cubic Na3AgCl3Br (Pm-3m) by OFR2 -> average volume per atom 22 Å³ per atom